Calculated properties

1. LaPtSn2 in P21/m, Zr substituting for La (15-fold site), 1 in 8: r²SCAN+SOC near-Fermi-level density of states (DOS, window half-width ≈ 0.4 eV) 0.351 states/eV per atom
2. AlSnS2 in R-3m, neutral Al vacancy, 28-atom cell: r2SCAN (remark: doubtful: the average over energy may be far from the value at the Fermi level itself, and can even change the other way) near-Fermi-level density of states (DOS, window half-width ≈ 0.4 eV) 0.074 states/eV per atom
3. monoclinic Sr₂Cu₂Zn in No. 12, point defect Au_{Cu}, 1 of 14 replaced: PBEsol near-Fermi-level density of states (DOS, window half-width ≈ 0.4 eV) 0.548 states/eV per atom
4. rhombohedral Hf₂ZrNbN₄ in No. 166, point defect Pb_{Zr}, 1 of 4 replaced: rVV10 near-Fermi-level density of states (DOS, window half-width ≈ 0.4 eV) 0.343 states/eV per atom
5. monoclinic Nb₁₀Mo in No. 12: HSE06 near-Fermi-level density of states (DOS, window half-width ≈ 0.4 eV) 1.102 states/eV per atom
6. cubic InNiSn in No. 216: SCAN near-Fermi-level density of states (DOS, window half-width ≈ 0.4 eV) 0.359 states/eV per atom
7. NiCu5Al4 in P3m1, Sn substituting for Al (site 1 of 4), 25% Sn: HSE12s (remark: doubtful: the cells may be in different spin or electronic states, so their differences needn't come from the stated change) near-Fermi-level density of states (DOS, window half-width ≈ 0.4 eV) 0.279 states/eV per atom
8. tetragonal Ag₇Al in No. 123, point defect Ge_{Al}, 1 of 4 replaced: PBEsol near-Fermi-level density of states (DOS, window half-width ≈ 0.4 eV) 0.289 states/eV per atom
9. rhombohedral Ga₇Al₇O₁₃F in No. 146: HSE06 near-Fermi-level density of states (DOS, window half-width ≈ 0.4 eV) 0.089 states/eV per atom
10. famatinite-type Cu₃AsSe₄, point defect Cd_{As}, 1 of 4 replaced: r2SCAN near-Fermi-level density of states (DOS, window half-width ≈ 0.4 eV) 0.468 states/eV per atom
11. hexagonal HfPo in No. 194, (112̄0) facet, d_slab = 5.6 Å: PBEsol near-Fermi-level density of states (DOS, window half-width ≈ 0.4 eV) 0.726 states/eV per atom
12. tetragonal WPt₁₄Pd in No. 123, point defect Pd_{Pt}⁰ (site 3 of 5), 32 atoms per supercell: PBEsol near-Fermi-level density of states (DOS, window half-width ≈ 0.4 eV) 1.209 states/eV per atom